1. tetragonal Hf2CuIn in I4/mmm, tetragonal, (100) surface, 6.6 Å film: DFT (PBEsol) surface energy 1.85 J/m²
2. Cu2Al4AsPSe4 in C222: rSCAN mean electron effective mass 0.26 electron masses
3. rhombohedral Ti4MnSe8 in R-3m, rhombohedral: DFT-LDA (remark: doubtful) density of states within about 0.4 eV of the Fermi level 0.578 states/eV per atom, spin polarisation near the Fermi level -1.12 %
4. chalcopyrite silver aluminum telluride, Sc incorporated on the Ag sublattice, 1 in 10: r2SCAN meta-GGA lattice constant a 6.402 Å, lattice constant c 12.15 Å, mean distance from the doped site to its 4 nearest neighbours 2.867 Å, change in volume per atom 1.278 %